First-principles data

## Ga5PAs4 in R3m
DFT (LDA) results
calculated smallest valence-to-conduction band gap at the same k-point: 0.451 eV
experimental value: GaP0.2As0.8 (alloy, F-43m): band gap = 1.67 eV (polycrystal, 1e+17 carriers per cm³, 300 K, direct, electroreflectance)